Calculated properties

| Compound | Case | Theory | Remark | E_des(etch product) [eV] |
|---|---|---|---|---|
| bare bixbyite Y2O3(111) | reaction Y(acac)3* + 3 H* (on O) → Y vacancy holding 3 H + Y(acac)3(g) at a top Y atom (originally bonded to 5 O), 1.94 nm² cell | r²SCAN+rVV10 | not checked against measurements; a state may be metastable | 5.75 |
| YF3 (010) surface | reaction Y(Me2amd)2* + F* → Y vacancy + YF(Me2amd)2(g) (Me2amd = N,N'-dimethylacetamidinate) at a top Y atom (originally bonded to 8 F), simulation cell with a 1.66 nm² cross-section parallel to the surface | RPBE//r²SCAN+rVV10 | not checked against measurements; a state may be metastable | 0.46 |
| HfF4 (100) surface | reaction Hf(CH3COO)3* + F* → Hf vacancy + HfF(CH3COO)3(g) at a top Hf atom (originally bonded to 6 F), simulation cell with a 1.52 nm² cross-section parallel to the surface | RPBE//r²SCAN+rVV10 | not checked against measurements | 0.82 |
| m-HfO2(-111) chlorinated to 9.2 Cl per nm² | reaction Hf(tfac)2* + 2 Cl* → Hf vacancy + HfCl2(tfac)2(g) (tfac = trifluoroacetylacetonate) at a top Hf atom (originally bonded to 4 O and 3 Cl), simulation cell with a 1.31 nm² cross-section parallel to the surface | rev-vdW-DF2//r²SCAN+rVV10 | not checked against measurements; includes the strain of a crowded layer; may include a rearrangement of the surface | 1.49 |
| fivefold-coordinated site on the α-AlF3 (01-12) surface | reaction Al(NH3)* + 3 F* → Al vacancy + AlF3(NH3)(g) at a top Al atom (originally bonded to 5 F), simulation cell with a 1.92 nm² cross-section parallel to the surface | r²SCAN+rVV10 | not checked against measurements | 6.32 |
| clean In2O3(111), bixbyite (D5_3) structure | reaction In(CH3COO)3* + 3 H* (on O) → In vacancy holding 3 H + In(CH3COO)3(g) at a top In atom (originally bonded to 5 O), simulation cell with a 1.78 nm² cross-section parallel to the surface | r²SCAN+rVV10 | not checked against measurements; a state may be metastable | 3.97 |
| δ-phase ZnCl2(100) | reaction Zn(CH3CN)2* + 2 Cl* → Zn vacancy + ZnCl2(CH3CN)2(g) at a top Zn atom (originally bonded to 4 Cl), simulation cell with a 1.82 nm² cross-section parallel to the surface | HSE06-D3(BJ)//r²SCAN+rVV10 | not checked against measurements; a state may be metastable | 2.34 |
| α-PdCl2 (110) | reaction Pd(NH3)* + 2 Cl* → Pd vacancy + PdCl2(NH3)(g) at a top Pd atom (originally bonded to 4 Cl), simulation cell with a 1.55 nm² cross-section parallel to the surface | HSE06-D3(BJ)//r²SCAN+rVV10 | not checked against measurements | 4.29 |